Calculated properties

## bare TiN(100), reaction [C4H9S]* + GaMe3 → Me* + [C4H9S]GaMe2 (GaMe3 = trimethylgallium) at a full inhibitor layer of butanethiol (bound by BuSH → C4H9S* + ½ H2; 5.6 per nm²), less one molecule per cell,, 1.78 nm² cell, gas at 10 Pa
transition-state theory on r2SCAN+rVV10 results
remark: not checked against measurements; in the adsorbed product the ligand only bridges to the surface; the reference layer relaxed to a lower form; the separated products may be too high; with estimated vibrations
activation energy from the local Arrhenius slope for gaseous product desorption at 250 °C: 1.50 eV
log10 of the attempt frequency for desorption of the volatile product in s⁻¹ at 250 °C: 20.4
log10 of the first-order rate constant for desorption of the gaseous product in s⁻¹ at 250 °C: 6.0

## bare ruthenium(0001), reaction Cu(hfac)2 → Cu(hfac)* + hfac* (Cu(hfac)2 = bis(hexafluoroacetylacetonato)copper) at a full inhibitor layer of (dimethylamino)trimethylsilane (bound by SiMe3(NMe2) → SiC5H14N* + ½ H2; 1.9 per nm²), less one molecule per cell,, surface cell area 1.57 nm², p = 10 Pa
transition-state theory on r2SCAN+rVV10 results
remark: not checked against measurements; from a constrained structure, not a true saddle; with estimated vibrations
log10 of the net turnover frequency in s⁻¹ at 150 °C, neglecting competing reactions: 4.1
log10 of the net turnover frequency in s⁻¹ at 250 °C, neglecting competing reactions: 4.0
log10 of the net turnover frequency in s⁻¹ at 350 °C, neglecting competing reactions: 4.0

## Mo(110)-(2×1)-O (0.5 ML, threefold hollow sites), reaction Ru(EtCp)2 → C14H17Ru* + H* (by C-H scission, with the H going to the surface's O; Ru(EtCp)2 = bis(ethylcyclopentadienyl)ruthenium), surface cell area 1.12 nm², p = 10 Pa
transition-state theory on rev-vdW-DF2//r2SCAN+rVV10 results
remark: this method missed its lab check on sticking probabilities; crowded by its periodic images; the product can fall back, so it assumes a further step that takes 1 s; with estimated vibrations
log10 of the net turnover frequency in s⁻¹ at 150 °C, neglecting competing reactions: -5.5
log10 of the net turnover frequency in s⁻¹ at 250 °C, neglecting competing reactions: -7.2
log10 of the net turnover frequency in s⁻¹ at 350 °C, neglecting competing reactions: -8.3
log10 of the net turnover frequency in s⁻¹ at 450 °C, neglecting competing reactions: -9.1

## bare copper(111), reaction [C3H2N2]H* + Ru(EtCp)2 → [C3H2N2]Ru(EtCp)* + EtCpH (Ru(EtCp)2 = bis(ethylcyclopentadienyl)ruthenium) at a full inhibitor layer of imidazole (bound by imidazole → C3H3N2* + ½ H2; 6.1 per nm²), less one molecule per cell,, 1.48 nm² surface unit cell
optB88-vdW//r2SCAN+rVV10 results
remark: not checked against measurements; a higher saddle may lie on the way; a spectator ligand has slipped on or left its metal; an unconfirmed saddle
ETS relative to the separated reactants: 2.84 eV
transition-state energy relative to the adsorbed state: 3.71 eV

## bare tungsten(110), reaction Mo(C6H6)2 → C12H11Mo* + H* (by C-H scission) at a full inhibitor layer of butanethiol (bound by BuSH → C4H9S* + ½ H2; 6.1 per nm²), 1.48 nm² surface unit cell
optB88-vdW//r2SCAN+rVV10 results
remark: not checked against measurements; from a constrained structure, not a true saddle; the inhibitors move aside, over an unknown barrier
transition-state energy relative to the adsorbed state: 7.02 eV

## NH2-terminated α-cristobalite SiO2(101) (4.9 NH2/nm²), reaction N-H* + Hf(MeCp)2Me(OMe) → N-Hf(MeCp)2(OMe)* + CH4 (Hf(MeCp)2Me(OMe) = methoxo(methyl)bis(methylcyclopentadienyl)hafnium), 1.63 nm² surface unit cell
optB88-vdW//r2SCAN+rVV10 results
remark: r2SCAN+rVV10 missed its lab check on barriers; the slab has a lower form; the surface is metastable, as it has a lower form
transition-state energy relative to the adsorbed state: 1.39 eV
ETS relative to the separated reactants: 0.24 eV

## amorphous HfO2 with 6.7 OH per 100 Å² of surface, reaction Hf(OiPr)4 → Hf(OiPr)3* + OiPr* (Hf(OiPr)4 = tetraisopropoxohafnium), surface cell area 2.39 nm², p = 10 Pa
transition-state theory on HSE06-D3(BJ)//r2SCAN+rVV10 results
remark: r2SCAN+rVV10 missed its lab check on sticking probabilities; one patch of a glass that a learned potential made; other bonds change too; the saddle may be that of another motion; with estimated vibrations
log10 of the forward rate constant from the adsorbed state (s⁻¹) at 250 °C: -2.3

## amorphous InGaZnO4 with 6.9 OH per 100 Å² of surface, reaction MoF6 → MoF5* + F* (with one of the surface's O pulled off it and onto the Mo), 1.16 nm² surface unit cell
optB88-vdW//r2SCAN+rVV10 results
remark: not checked against measurements; one patch of a glass that a learned potential made; other bonds change too; the slab has a lower form
ΔEr for forming the adsorbed products from the non-interacting reactants: -2.04 eV

## amorphous WO3 with 4.1 OH per nm² (a model of tungsten's native oxide), carrying the product of O-H* + Ru(dmbd)(CO)3 → O-Ru(CO)3(dmbd·H)*, reaction Ru(CO)3(dmbd·H)* + H2 → RuH(CO)3(dmbd·H)* + H* (with that H on an atom that held the fragment), surface cell area 1.46 nm², p = 10 Pa
transition-state theory on ωB97M-V//r2SCAN+rVV10 results
remark: not checked against measurements; a by-product's leaving isn't counted; a product has no bond to the surface, and might desorb; an unconfirmed saddle; one patch of a glass that a learned potential made; other bonds change too; the product can fall back, so it assumes a further step that takes 1 s; with estimated vibrations
log10 of the net turnover frequency in s⁻¹ at 150 °C, neglecting competing reactions: -10.9
log10 of the net turnover frequency in s⁻¹ at 250 °C, neglecting competing reactions: -10.6
log10 of the net turnover frequency in s⁻¹ at 350 °C, neglecting competing reactions: -10.6
log10 of the net turnover frequency in s⁻¹ at 450 °C, neglecting competing reactions: -10.5

## amorphous Si3N4 with 4.3 NH2 and 4.3 NH per nm², reaction [C8H17O3P]H* + HfCp(NMe2)3 → [C8H17O3P]Hf(C5H5)(NMe2)2* + HNMe2 (HfCp(NMe2)3 = (cyclopentadienyl)tris(dimethylamido)hafnium) at a full inhibitor layer of octylphosphonic acid (bound by OctPO3H2 + NH2* → PC8H18O3* + NH3; 4.3 per nm²), less one molecule per cell,, 1.16 nm² cell, gas at 10 Pa
transition-state theory on ωB97M-V//r2SCAN+rVV10 results
remark: not checked against measurements; its edge-sharing tetrahedra may be unusually reactive; one patch of a glass that a learned potential made; the reference layer relaxed to a lower form; the slab has a lower form; with estimated vibrations
log10 of the net turnover frequency in s⁻¹ at 150 °C, neglecting competing reactions: -12.7
log10 of the net turnover frequency in s⁻¹ at 250 °C, neglecting competing reactions: -11.5
log10 of the net turnover frequency in s⁻¹ at 350 °C, neglecting competing reactions: -10.7

## amorphous Al2O3 with 7.2 OH per 100 Å² of surface, trimethylindium adsorbed on a full inhibitor layer of aniline (bound by aniline + OH* → C6H6N* + H2O; 4.5 per nm²), 1.11 nm² surface unit cell
transition-state theory on optB88-vdW//r2SCAN+rVV10 results
remark: not checked against measurements; one patch of a glass that a learned potential made; the slab has a lower form; with estimated vibrations
Ea(molecular desorption, 250 °C) in the Arrhenius rate law: 0.44 eV
log10 of the rate coefficient for molecular desorption in s⁻¹ at 150 °C: 11.0
log10 of the rate coefficient for molecular desorption in s⁻¹ at 250 °C: 12.1
log10 of the rate coefficient for molecular desorption in s⁻¹ at 350 °C: 12.7